[DFT-PBEsol] monoclinic H₂CdSnO₄ in Pm, #6, cell parameters taken from H₂CdGeO₄: electron band mass = 0.28 m_0
[DFT-PBEsol] hexagonal BiIn₃Pd₈ in P6̄m2, #187 (remark: doubtful: it includes the strain energy of another functional's geometry): formation energy per atom = -0.39 eV per atom